We ran HSE03 on cubic GeTe in Fm-3m, #225 and found that its calculated band gap is 0.27 eV. In the lab, GeTe (amorphous) shows an optical gap of 0.52 eV (298 K, photon energy where absorption coefficient is 100 cm-1).
When rhombohedral Zr3HfC3N in R3m, #160 is calculated with DFT-PBEsol, the volume is 12.4 Å³ per atom.
When rutile TiO2 in P42/mnm, #136 (+1.2% uniaxial strain along [001]) is calculated with HSEsol, the calculated band gap is 3.24 eV. As measured, unstrained TiO2 (rutile, P42/mnm) has a band gap of 3.0 eV (bulk).
When orthorhombic WNi in Pmm2, #25 (-0.5% biaxial strain in the (001) plane) is calculated with DFT-PBEsol, the volume is 13.0 Å³ per atom.